Relaxed structures from a DFT study of an SnS-type monolayer of SnGeSSe (Ge and S above, Sn and Se below)

They can include metastable forms, forms that only their symmetry keeps from distorting, and reference structures, such as a clean host or a free molecule. Many lattices were held, and may come from another functional.

A free-standing sheet (1 Ge, 1 S, 1 Se and 1 Sn atoms), relaxed in r2SCAN+rVV10 with the lattice free:
4
Lattice="4.6877 0 0 0 3.8066 0 0 0 17" pbc="T T F"
Sn 2.755 1.903 7.098
Se 4.67 0 7.458
S 2.183 1.903 9.617
Ge 0.619 0 9.902

A free-standing sheet (1 Ge, 1 S, 1 Se and 1 Sn atoms), relaxed in r2SCAN+rVV10:
4
Lattice="4.6877 0 0 0 3.8066 0 0 0 17" pbc="T T F"
Sn 2.557 1.903 7.244
Se 0.213 0 7.331
S 2.557 1.903 9.737
Ge 0.213 0 9.762

A free-standing sheet (1 Ge, 1 S, 1 Se and 1 Sn atoms), relaxed in r2SCAN+rVV10:
4
Lattice="4.6877 0 0 0 3.8066 0 0 0 17" pbc="T T F"
Sn 2.754 1.903 7.079
Se 4.67 0 7.435
S 2.184 1.904 9.598
Ge 0.619 0 9.88

A free-standing sheet (1 Ge, 1 S, 1 Se and 1 Sn atoms), relaxed in r2SCAN+rVV10:
4
Lattice="4.6877 0 0 0 3.8066 0 0 0 17" pbc="T T F"
Sn 2.141 1.903 7.052
Se 0.166 0 7.476
S 2.411 1.903 9.614
Ge 0.823 0 9.932

A free-standing sheet (1 Ge, 1 S, 1 Se and 1 Sn atoms), relaxed in r2SCAN+rVV10:
4
Lattice="4.6877 0 0 0 3.8066 0 0 0 17" pbc="T T F"
Se 1.209 0 6.871
Sn 2.83 1.903 7.913
Ge 0.114 0 9.168
S 1.387 1.903 10.048

A free-standing sheet (1 Ge, 1 S, 1 Se and 1 Sn atoms), relaxed in r2SCAN+rVV10 with the lattice free:
4
Lattice="4.0953 0 0 0 4.0953 0 0 0 17" pbc="T T F"
Sn 2.234 2.048 7.15
Se 0.186 0 7.383
S 2.234 2.048 9.699
Ge 0.186 0 9.842

A free-standing sheet (1 Ge, 1 S, 1 Se and 1 Sn atoms), relaxed in r2SCAN+rVV10 with the lattice free:
4
Lattice="4.1486 0.0253 0 0.0253 4.1486 0 0 0 17" pbc="T T F"
Sn 2.297 2.11 7.116
Se 0.125 4.061 7.417
S 2.113 1.926 9.666
Ge 0.418 0.23 9.876

A free-standing sheet (1 Ge, 1 S, 1 Se and 1 Sn atoms), relaxed in r2SCAN+rVV10:
4
Lattice="4.6877 0 0 0 3.8066 0 0 0 17" pbc="T T F"
Sn 2.557 1.913 7.213
Se 0.213 3.727 7.371
S 2.557 1.654 9.702
Ge 0.213 0.319 9.789

A free-standing sheet (1 Ge, 1 S, 1 Se and 1 Sn atoms), relaxed in r2SCAN+rVV10 while held at one point of the path of reversal:
4
Lattice="4.6877 0 0 0 3.8066 0 0 0 17" pbc="T T F"
Sn 2.186 1.903 7.126
Se 0.276 0 7.404
S 2.514 1.903 9.681
Ge 0.564 0 9.863

A free-standing sheet (1 Ge, 1 S, 1 Se and 1 Sn atoms), relaxed in r2SCAN+rVV10 while held at one point of the path of reversal:
4
Lattice="4.6877 0 0 0 3.8066 0 0 0 17" pbc="T T F"
Sn 2.207 1.922 7.114
Se 0.268 0.032 7.392
S 2.515 2.046 9.661
Ge 0.55 3.613 9.847

A free-standing sheet (1 Ge, 1 S, 1 Se and 1 Sn atoms), relaxed in r2SCAN+rVV10:
4
Lattice="4.6877 0 0 0 3.8066 0 0 0 17" pbc="T T F"
Sn 2.358 1.903 7.098
Se 0.444 0 7.458
S 2.931 1.903 9.617
Ge 4.495 0 9.902

A free-standing sheet (1 Ge, 1 S, 1 Se and 1 Sn atoms), relaxed in r2SCAN with the lattice free:
4
Lattice="4.8207 0 0 0 3.7961 0 0 0 17" pbc="T T F"
Sn 2.869 1.898 7.089
Se 4.781 0 7.441
S 2.215 1.898 9.592
Ge 0.653 0 9.878

A free-standing sheet (1 Ge, 1 S, 1 Se and 1 Sn atoms), relaxed in r2SCAN:
4
Lattice="4.8207 0 0 0 3.7961 0 0 0 17" pbc="T T F"
Se 0.219 0 7.322
Sn 2.629 1.898 7.264
Ge 0.219 0 9.741
S 2.629 1.898 9.741

A free-standing sheet (1 Ge, 1 S, 1 Se and 1 Sn atoms), relaxed in r2SCAN:
4
Lattice="4.8207 0 0 0 3.7961 0 0 0 17" pbc="T T F"
Sn 2.869 1.898 7.085
Se 4.781 0 7.437
S 2.215 1.898 9.589
Ge 0.653 0 9.873

A free-standing sheet (1 Ge, 1 S, 1 Se and 1 Sn atoms), relaxed in r2SCAN:
4
Lattice="4.8207 0 0 0 3.7961 0 0 0 17" pbc="T T F"
Sn 2.138 1.898 7.043
Se 0.193 0 7.481
S 2.473 1.898 9.606
Ge 0.893 0 9.938

A free-standing sheet (1 Ge, 1 S, 1 Se and 1 Sn atoms), relaxed in r2SCAN:
4
Lattice="4.8207 0 0 0 3.7961 0 0 0 17" pbc="T T F"
Se 1.258 0 6.878
Sn 2.889 1.898 7.926
Ge 0.134 0 9.155
S 1.416 1.898 10.041

A free-standing sheet (1 Ge, 1 S, 1 Se and 1 Sn atoms), relaxed in r2SCAN with the lattice free:
4
Lattice="4.1155 0 0 0 4.1155 0 0 0 17" pbc="T T F"
Sn 2.245 2.058 7.16
Se 0.187 0 7.371
S 2.245 2.058 9.705
Ge 0.187 0 9.831

A free-standing sheet (1 Ge, 1 S, 1 Se and 1 Sn atoms), relaxed in r2SCAN with the lattice free:
4
Lattice="4.1783 0.0268 0 0.0268 4.1783 0 0 0 17" pbc="T T F"
Sn 2.324 2.135 7.13
Se 0.126 4.089 7.402
S 2.117 1.929 9.673
Ge 0.424 0.236 9.862

A free-standing sheet (1 Ge, 1 S, 1 Se and 1 Sn atoms), relaxed in r2SCAN:
4
Lattice="4.8207 0 0 0 3.7961 0 0 0 17" pbc="T T F"
Sn 2.629 1.921 7.24
Se 0.219 3.719 7.361
S 2.629 1.604 9.705
Ge 0.219 0.348 9.762

A free-standing sheet (1 Ge, 1 S, 1 Se and 1 Sn atoms), relaxed in r2SCAN while held at one point of the path of reversal:
4
Lattice="4.8207 0 0 0 3.7961 0 0 0 17" pbc="T T F"
Sn 2.17 1.898 7.106
Se 0.3 0 7.419
S 2.586 1.898 9.666
Ge 0.641 0 9.876

A free-standing sheet (1 Ge, 1 S, 1 Se and 1 Sn atoms), relaxed in r2SCAN while held at one point of the path of reversal:
4
Lattice="4.8207 0 0 0 3.7961 0 0 0 17" pbc="T T F"
Sn 2.191 1.911 7.103
Se 0.3 0.019 7.402
S 2.581 2.022 9.657
Ge 0.625 3.641 9.858

A free-standing sheet (1 Ge, 1 S, 1 Se and 1 Sn atoms), relaxed in r2SCAN:
4
Lattice="4.8207 0 0 0 3.7961 0 0 0 17" pbc="T T F"
Sn 2.389 1.898 7.105
Se 0.477 0 7.459
S 3.045 1.898 9.608
Ge 4.607 0 9.896

A free-standing sheet (1 Ge, 1 S, 1 Se and 1 Sn atoms), relaxed in PBEsol with the lattice free:
4
Lattice="4.3372 0 0 0 3.9348 0 0 0 17" pbc="T T F"
Sn 2.424 1.967 7.16
Se 0.072 0 7.326
S 2.112 1.967 9.704
Ge 0.517 0 9.809

A free-standing sheet (1 Ge, 1 S, 1 Se and 1 Sn atoms), relaxed in PBEsol:
4
Lattice="4.3372 0 0 0 3.9348 0 0 0 17" pbc="T T F"
Sn 2.366 1.967 7.25
Se 0.197 0 7.281
Ge 0.197 0 9.755
S 2.366 1.967 9.775

A free-standing sheet (1 Ge, 1 S, 1 Se and 1 Sn atoms), relaxed in PBEsol:
4
Lattice="4.3372 0 0 0 3.9348 0 0 0 17" pbc="T T F"
Sn 2.423 1.967 7.176
Se 0.073 0 7.34
S 2.113 1.967 9.721
Ge 0.517 0 9.824

A free-standing sheet (1 Ge, 1 S, 1 Se and 1 Sn atoms), relaxed in PBEsol:
4
Lattice="4.3372 0 0 0 3.9348 0 0 0 17" pbc="T T F"
Se 1.089 0 6.849
Sn 2.662 1.967 7.872
Ge 0.076 0 9.214
S 1.298 1.967 10.065

A free-standing sheet (1 Ge, 1 S, 1 Se and 1 Sn atoms), relaxed in PBEsol with the lattice free:
4
Lattice="4.0705 0 0 0 4.0705 0 0 0 17" pbc="T T F"
Sn 2.22 2.035 7.231
Se 0.185 0 7.285
Ge 0.185 0 9.771
S 2.22 2.035 9.774

A free-standing sheet (1 Ge, 1 S, 1 Se and 1 Sn atoms), relaxed in PBEsol with the lattice free:
4
Lattice="4.1137 0.0252 0 0.0252 4.1137 0 0 0 17" pbc="T T F"
Sn 2.264 2.078 7.196
Se 0.148 4.05 7.315
S 2.114 1.928 9.747
Ge 0.386 0.2 9.802

A free-standing sheet (1 Ge, 1 S, 1 Se and 1 Sn atoms), relaxed in PBEsol:
4
Lattice="4.3372 0 0 0 3.9348 0 0 0 17" pbc="T T F"
Sn 2.366 1.965 7.22
Se 0.197 3.865 7.308
Ge 0.197 0.262 9.781
S 2.366 1.776 9.752

A free-standing sheet (1 Ge, 1 S, 1 Se and 1 Sn atoms), relaxed in PBEsol while held at one point of the path of reversal:
4
Lattice="4.3372 0 0 0 3.9348 0 0 0 17" pbc="T T F"
Sn 2.374 1.967 7.237
Se 0.176 0 7.286
Ge 0.334 0 9.767
S 2.242 1.967 9.771

A free-standing sheet (1 Ge, 1 S, 1 Se and 1 Sn atoms), relaxed in PBEsol while held at one point of the path of reversal:
4
Lattice="4.3372 0 0 0 3.9348 0 0 0 17" pbc="T T F"
Sn 2.381 1.969 7.198
Se 0.163 0.053 7.278
S 2.249 2.109 9.736
Ge 0.333 3.738 9.758

A free-standing sheet (1 Ge, 1 S, 1 Se and 1 Sn atoms), relaxed in PBEsol:
4
Lattice="4.3372 0 0 0 3.9348 0 0 0 17" pbc="T T F"
Sn 2.308 1.967 7.175
Se 0.322 0 7.341
S 2.619 1.967 9.72
Ge 4.214 0 9.825

A free-standing sheet (1 Ge, 1 S, 1 Se and 1 Sn atoms), relaxed in LDA with the lattice free:
4
Lattice="4.2725 0 0 0 3.905 0 0 0 17" pbc="T T F"
Sn 2.381 1.953 7.155
Se 0.073 0 7.341
S 2.093 1.953 9.692
Ge 0.502 0 9.811

A free-standing sheet (1 Ge, 1 S, 1 Se and 1 Sn atoms), relaxed in LDA:
4
Lattice="4.2725 0 0 0 3.905 0 0 0 17" pbc="T T F"
Sn 2.33 1.953 7.244
Se 0.194 0 7.299
Ge 0.194 0 9.762
S 2.33 1.953 9.762

A free-standing sheet (1 Ge, 1 S, 1 Se and 1 Sn atoms), relaxed in LDA:
4
Lattice="4.2725 0 0 0 3.905 0 0 0 17" pbc="T T F"
Sn 2.38 1.953 7.172
Se 0.073 0 7.358
S 2.094 1.953 9.709
Ge 0.502 0 9.828

A free-standing sheet (1 Ge, 1 S, 1 Se and 1 Sn atoms), relaxed in LDA:
4
Lattice="4.2725 0 0 0 3.905 0 0 0 17" pbc="T T F"
Se 1.059 0 6.862
Sn 2.635 1.953 7.857
Ge 0.062 0 9.228
S 1.293 1.953 10.053

A free-standing sheet (1 Ge, 1 S, 1 Se and 1 Sn atoms), relaxed in LDA with the lattice free:
4
Lattice="4.0332 0 0 0 4.0332 0 0 0 17" pbc="T T F"
Sn 2.2 2.017 7.226
Se 0.183 0 7.304
Ge 0.183 0 9.776
S 2.2 2.017 9.76

A free-standing sheet (1 Ge, 1 S, 1 Se and 1 Sn atoms), relaxed in LDA with the lattice free:
4
Lattice="4.0706 0.0235 0 0.0235 4.0706 0 0 0 17" pbc="T T F"
Sn 2.239 2.055 7.192
Se 0.144 4.007 7.334
S 2.099 1.915 9.734
Ge 0.376 0.193 9.807

A free-standing sheet (1 Ge, 1 S, 1 Se and 1 Sn atoms), relaxed in LDA:
4
Lattice="4.2725 0 0 0 3.905 0 0 0 17" pbc="T T F"
Sn 2.33 1.951 7.213
Se 0.194 3.833 7.327
S 2.33 1.775 9.739
Ge 0.194 0.251 9.788

A free-standing sheet (1 Ge, 1 S, 1 Se and 1 Sn atoms), relaxed in LDA while held at one point of the path of reversal:
4
Lattice="4.2725 0 0 0 3.905 0 0 0 17" pbc="T T F"
Sn 2.35 1.953 7.232
Se 0.169 0 7.304
Ge 0.326 0 9.773
S 2.203 1.953 9.758

A free-standing sheet (1 Ge, 1 S, 1 Se and 1 Sn atoms), relaxed in LDA while held at one point of the path of reversal:
4
Lattice="4.2725 0 0 0 3.905 0 0 0 17" pbc="T T F"
Sn 2.351 1.955 7.194
Se 0.158 0.052 7.294
S 2.212 2.077 9.724
Ge 0.328 3.726 9.762

A free-standing sheet (1 Ge, 1 S, 1 Se and 1 Sn atoms), relaxed in LDA:
4
Lattice="4.2725 0 0 0 3.905 0 0 0 17" pbc="T T F"
Sn 2.28 1.953 7.172
Se 0.315 0 7.358
S 2.567 1.953 9.709
Ge 4.159 0 9.828

A free-standing sheet (4 Ge, 4 S, 4 Se and 4 Sn atoms), loosely relaxed in r2SCAN+rVV10:
16
Lattice="9.3755 0 0 0 7.6133 0 0 0 17" pbc="T T F"
Se 8.741 0.445 6.882
Sn 2.59 1.858 6.945
Se 4.053 4.251 6.882
Sn 7.277 5.665 6.945
Se 4.886 0.379 7.585
Se 0.198 4.186 7.585
Sn 6.924 2.212 7.834
Sn 2.236 6.018 7.834
Ge 0.18 0.152 9.28
Ge 4.867 3.959 9.279
S 1.977 1.787 9.467
S 6.665 5.593 9.467
Ge 0.329 3.484 10.032
Ge 5.016 7.29 10.032
S 7.952 1.745 10.145
S 3.264 5.551 10.145

A free-standing sheet (4 Ge, 4 S, 4 Se and 4 Sn atoms), loosely relaxed in r2SCAN+rVV10:
16
Lattice="9.3755 0 0 0 7.6133 0 0 0 17" pbc="T T F"
Se 4.208 3.497 6.867
Se 8.895 7.303 6.868
Sn 6.921 1.781 6.961
Sn 2.234 5.588 6.961
Se 0.477 3.524 7.661
Se 5.165 7.33 7.661
Sn 2.514 1.573 7.914
Sn 7.202 5.379 7.915
Ge 9.231 0.434 9.273
Ge 4.543 4.241 9.273
S 7.26 1.894 9.541
S 2.573 5.701 9.541
Ge 5.368 0.48 10.095
Ge 0.681 4.286 10.095
S 3.617 2.24 10.179
S 8.305 6.047 10.18
